{"compound": "NiF3", "space_group": "R-3", "method": "r2SCAN", "maximum site-projected spin moment [μ_B]": 1.609}
{"compound": "Sc2SbTe", "space_group": "R-3m", "system": "neutral Sc vacancy defect (Vac_Sc), 28-atom cell, from the pure elements", "method": "OFR2", "remark": "doubtful: it includes the strain energy of another functional's geometry", "formation energy E_f [eV]": 1.3}
{"compound": "CaCu2P2", "space_group": "I4/mmm", "method": "PBEsol", "electronic density of states near the Fermi level (within about 0.4 eV) [states/eV per atom]": 0.301}
{"compound": "SrScSb", "space_group": "P4/nmm", "system": "Ti substituting for Sc, 1 in 8", "method": "mBEEF", "remark": "doubtful: it includes the strain energy of another functional's geometry", "substitutional energy [eV]": -0.2}
{"compound": "KZrTe2", "system": "slab cut parallel to the (11-20) plane, about 8 Å thick (on the ordered crystal's own axes), with Na for the outermost K", "method": "HSEsol", "electron work function [eV]": 4.0}
{"compound": "Sr2Au3Ga", "space_group": "Pmm2", "method": "r2SCAN", "electronic density of states near the Fermi level (within about 0.4 eV) [states/eV per atom]": 0.494}
{"compound": "CsGeTaS5(010) slab", "space_group": "P-1", "system": "13.2 Å film", "method": "r2SCAN", "ionization potential (IP) [eV]": 5.3}
{"compound": "MgZn2S2Te", "space_group": "Imm2", "method": "PBEsol", "me* [m₀]": 0.16}
{"compound": "Sc8SnSb5", "space_group": "I-4", "system": "neutral antisite Sn on the Sb sublattice (Sn_Sb) (site 2 of 2), 28-atom cell", "method": "r2SCAN", "electronic density of states near the Fermi level (within about 0.4 eV) [states/eV per atom]": 0.903}
{"compound": "Cu2Sn3", "space_group": "R-3c", "method": "PBEsol", "electronic density of states near the Fermi level (within about 0.2 eV) [states/eV per atom]": 0.410}
{"compound": "Rh3Sn", "space_group": "I4/mmm", "system": "Ga incorporated on the Sn sublattice (Ga_Sn), 1 in 8", "method": "PBEsol", "electronic density of states near the Fermi level (within about 0.4 eV) [states/eV per atom]": 1.054}
{"compound": "Co2Ni3As2", "system": "slab cut parallel to the (010) plane, about 11 Å thick (on the ordered crystal's own axes)", "method": "r2SCAN", "remark": "doubtful: the cell isn't fully relaxed", "magnetization M [Bohr magnetons per atom]": 0.5}
{"compound": "GaAl2P3(10-10) slab", "space_group": "P31m", "system": "5.8 Å film", "method": "r²SCAN+D3(BJ)-ATM", "EA [eV]": 4.4}
{"compound": "MgVO3", "space_group": "Cmcm", "system": "Mo substituting for Mg, 16.7% Mo", "method": "r2SCAN", "lattice constant a [Å]": 5.279, "cell length b [Å]": 10.13, "lattice constant c [Å]": 5.270, "average distance from the dopant site to its 5 nearest neighbors [Å]": 2.024, "change in average atomic volume [%]": 1.671}
{"compound": "Ti3WSi8", "space_group": "C222", "system": "neutral Ti vacancy defect (Vac_Ti) (site 1 of 2), 24-atom cell", "method": "GAM", "electronic density of states near the Fermi level (within about 0.4 eV) [states/eV per atom]": 0.312}
{"compound": "Sc3GeN2", "space_group": "P6_3/mmc", "system": "As incorporated on the N sublattice (As_N), 1 in 12", "method": "r2SCAN", "substitutional energy [eV]": 3.3}